When atomic Si coadsorbed with 7.1 preadsorbed SiCl per nm² on Mo(110) (surface cell area 1.12 nm²) is calculated with optB88-vdW//rev-vdW-DF2 (remark: the same calculation in rev-vdW-DF2 missed its lab check on clean surfaces), the E_f (vs. SiH4(g), H2(g)) is 0.30 eV and the coverage-induced change in adsorption energy from the clean surface (positive if weaker) is 1.35 eV.